First-principles data

monoclinic PbGe₂Br₆ [C2/m] | r2SCAN meta-GGA | formation energy -0.81 eV per atom
CrPd2Au6 [C2/m] | r2SCAN meta-GGA (remark: doubtful: it includes the strain energy of another functional's geometry) | formation energy -0.10 eV per atom
TiRhCoGa [F-43m] | DFT (PBEsol) (remark: not the ground state) | formation energy -0.69 eV per atom
cubic Mn₆FeAlO₂ [Fm3̄m] | MS-B86bl | formation energy -0.34 eV per atom
hexagonal CeCu₃B₂ [P6/mmm] | SOGGA | formation energy 0.06 eV per atom
PoCl2 [P4/mmm], started as Pmmm | RPA@r²SCAN | formation energy -0.21 eV per atom
triclinic Mn₃Fe₆Ni₄Pt₂ [P1̄] | PET-OMat-S (machine-learned potential) | formation energy -0.01 eV per atom
trigonal ordered Hf₀.₅Zr₀.₅SiC₂ [P3m1] | HSE06 hybrid DFT (remark: doubtful: it includes the strain energy of another functional's geometry) | formation energy -0.12 eV per atom
LiNbIrAl [F-43m] | HSE06 hybrid DFT | formation energy -0.83 eV per atom
orthorhombic GaIn₅N₃Sb₃ [Pmm2] | DFT (PBEsol) | formation energy 0.11 eV per atom
PbZn4Te5 [R-3m] | HSE06 hybrid DFT (remark: doubtful: it includes the strain energy of another functional's geometry) | formation energy -0.29 eV per atom
tetragonal VW₇ [P4/mmm] | RPA@r²SCAN | formation energy -0.05 eV per atom
Zr2C [Pnma] | r2SCAN meta-GGA | formation energy -0.74 eV per atom
monoclinic Ir₃PtAl₄ [P2/m] | r2SCAN meta-GGA | formation energy -0.92 eV per atom
CsV2S2O [P4/mmm] | DFT (PBEsol) | formation energy -1.51 eV per atom
MgVSbO6 [Cm] | AM05 (remark: doubtful: it includes the strain energy of another functional's geometry) | formation energy -1.93 eV per atom
hexagonal Sc₃As₂Se [P6₃/mmc] | WC (remark: doubtful: it includes the strain energy of another functional's geometry) | formation energy -1.61 eV per atom
tetragonal Ta₂Co₅NiAl₄ [I4/mmm] | PET-OMat-S (machine-learned potential) | formation energy -0.47 eV per atom
monoclinic Be₂HgSe₃ [Cc] | HSE06 hybrid DFT | formation energy -0.68 eV per atom
tetragonal Zr₂VReGe₂ [P4̄m2] | DFT-LDA | formation energy -0.65 eV per atom
hexagonal InBr₂I [P6₃/mmc] | r2SCAN meta-GGA (remark: doubtful: it relaxed to a cell whose proportions differ from the given one's by over 8%) | formation energy -0.52 eV per atom
cubic ordered SrTe₀.₇₅S₀.₂₅ [Pm3̄m] | r2SCAN meta-GGA | formation energy -2.08 eV per atom
rhombohedral Cd₄PbTe₅ [R3̄m] | SevenNet-l3i5 (machine-learned potential) | formation energy -0.32 eV per atom
rhombohedral B₂AsBi [R3m] | DFT (PBEsol) | formation energy 0.51 eV per atom
tetragonal Ta₂Ag₉Ni [I4/mmm], I4/mmm-ordered, unlike-pair fraction 56% | HSE06 hybrid DFT (remark: doubtful: it includes the strain energy of another functional's geometry) | formation energy 0.36 eV per atom
tetragonal ordered SnTaTe₀.₂₅Se₀.₇₅ [I4mm] | BEEF-vdW | formation energy 0.00 eV per atom
monoclinic InGeSb [Cm] | r2SCAN meta-GGA (remark: doubtful: it includes the strain energy of another functional's geometry) | formation energy 0.14 eV per atom
CaTiO3 [P4/mbm] | RPA@r²SCAN | formation energy -3.35 eV per atom [experimental value: CaTiO3 (perovskite, Pnma): formation enthalpy -1658.5 kJ/mol (298 K)]
TiMo4In [F-43m] | PET-OMat-S (machine-learned potential) | formation energy 0.16 eV per atom
hexagonal CaPd₃Si₂ [P6/mmm] | DFT (PBEsol) | formation energy -0.79 eV per atom
rhombohedral ordered Ba₀.₅Sr₀.₅TiO₃ [R3m] | DFT-LDA (remark: doubtful: it includes the strain energy of another functional's geometry) | formation energy -3.50 eV per atom
Pd3Cu2 [R-3m] | SevenNet-l3i5 (machine-learned potential) | formation energy -0.08 eV per atom